HSE12s run on NiMgSi [I4/mmm], Al substituting for Si (AlSi), on 1 of 10 sublattice sites finished: mean density of states in a window of roughly ±0.4 eV centred on EF = 0.316 states/eV per atom
PBEsol+SOC run on Al4GaAg3Ba2 [P-4m2] finished: mean density of states in a window of roughly ±0.4 eV centred on EF = 0.571 states/eV per atom